Calculated properties

With PET-OMAD-S (machine-learned potential), we obtain for the (10-10) surface plane of 2H-SiC (10.7 Å film, hydrogen-capped) a γ (relative to bulk and molecular H$_{2}$) of -0.028 J/m2.

Calculations on the (001) surface plane of Si (8.2 Å film, hydrogen-capped) with WC (remark: doubtful: it includes the strain energy of another functional's geometry) yield a γ (relative to bulk and molecular H$_{2}$) of 0.477 J/m2.

Calculations on the (0001) surface plane of 4H-Ge (6.7 Å film, hydrogen-capped) with GGA-PBE yield a γ (relative to bulk and molecular H$_{2}$) of 0.229 J/m2.

Calculations on the (001) surface of SiGe [C2/c] (9.6 Å film, hydrogen-capped) with LDA (remark: doubtful: it includes the strain energy of another functional's geometry) yield a γ (relative to bulk and molecular H$_{2}$) of 0.155 J/m2.